## amorphous InGaZnO4 of low density (4.75 g/cm³), O atom (bonded to 2 Ga and 1 Zn at 1.78 to 1.98 Å), defect-free, quenched sample 7
HSE06 on r2SCAN geometries results
remark: such values missed their lab check; a learned potential made the glass; the sign means little, as η is near 1
C_Q(¹⁷O): -4.76 MHz